At the DFT-PBEsol level, rhombohedral SrAg₂Ga (R-3m) shows a bulk elastic modulus of 48 GPa.